hybrid DFT (HSE06) run on AgZn₃InS₅ (space group P1), substitutional N impurity at the S site, 1a position with (x, y, z) = (0.86, 0.13, 0.4) (remark: further charges may be stable) finished: (+1/−1) CTL above the VBM = 0.25 eV, (+1/−1) CTL below the CBM = 2.16 eV
r2SCAN+rVV10 with HSE06 band edges run on palladium iodate (space group Pbca), missing O atom, Wyckoff position 8c at (0.18, -0.01, 0.45), chemical potentials set by the host's decomposition phases finished: defect formation energy at mid-gap = 0.92 eV
hybrid DFT (HSE06) run on rutile germania (space group P4₂/mnm), substitutional As impurity at the Ge site adjacent to a substitutional Sb impurity at the Ge site (remark: shallow levels aren't counted) finished: max. stable charge state = 2 e, lowest charge at which the defect is stable = 0 e
r2SCAN with HSE06 band edges run on CuInSiS4 (space group I-4), interstitial H, in the growth that favours it most finished: defect formation energy at mid-gap = 1.49 eV
HSE06 on a learned potential's paths run on 3R-silver aluminate, Ag vacancy hopping, ion charge: 1, path: the easiest finished: Em = 0.64 eV
DFT (r2SCAN) run on BaAuSn₃(101) surface (space group I4mm), terminated by Sn over Au finished: vacuum work function = 4.3 eV
DFT (r2SCAN) run on Ca₃Ir₄Si₄(211) surface (space group I4̄3m), terminated by CaIrSi over 2 Ir finished: vacuum work function = 3.7 eV
DFT (r2SCAN) run on tetragonal SRO (space group I4/mcm), dilute Mn impurity (remark: it replaces Ru; with a chemical potential of -1.12 eV for the replaced atom) finished: impurity solution energy relative to its pure element = -3.89 eV
DFT (r2SCAN) run on Ti₃InN (space group Pm3̄m), dilute substitutional O impurity at the N site (remark: with a chemical potential of -4.05 eV for the replaced atom) finished: impurity solution energy relative to its pure element = -5.34 eV
r2SCAN with HSE06 band edges run on wurtzite AlN (space group P63mc), Pt on Al's site finished: no-phonon line energy for hole trapping by the defect in charge state -1 = 3.04 eV, relaxation energy E_rel (hole capture, initial charge -1) = 0.67 eV, average phonon energy for hole capture in charge state -1 = 66 meV, lower bound on the electron–phonon coupling strength (Huang–Rhys S) for hole capture at defect charge -1 = 10.2, classical hole capture barrier from the configuration coordinate diagram (initial charge -1) = 2.11 eV, PL band maximum ħω_max for radiative capture of a VBM hole in charge state -1 = 2.37 eV
DFT (r2SCAN) run on Ca₄Ir₈As₇(101̄) surface (space group P2₁/m), terminated by a half layer of As over Ir, Ir, Ca, Ir, As, 2 As and CaIr finished: direction-averaged surface stress (tensile positive) = 0.7 N/m
hybrid DFT (HSE06) run on gallium arsenide (space group F4̄3m), vacancy-assisted diffusion of substitutional Y on Ga sites, zinc-blende, 3- charge state finished: migration energy (Em) for three-dimensional transport = 2.35 eV
r2SCAN with HSE06 band edges run on ordered In₀.₂₅Al₀.₇₅P (space group P4̄3m), P antisite on the Al site finished: emission bandwidth at 300 K for electron capture by a center of charge +2 = 0.30 eV
r2SCAN with HSE06 band edges run on Y₆TeO₁₂ (space group R3̄), H interstitial defect (remark: further charges may be stable) finished: (+1/−1) CTL above the VBM = 3.47 eV, (+1/−1) CTL below the CBM = 1.28 eV
r2SCAN+rVV10 on a learned potential's paths run on KC6O3NH2Cl2 (space group P-1), K migration by the interstitial mechanism, charge: 1, path: the easiest finished: Em = 0.45 eV
r2SCAN+U run on Sr₂Ni(PO₄)₂(010) surface (space group P2₁/c), terminated by Sr over O finished: surface formation energy = 0.7 J/m²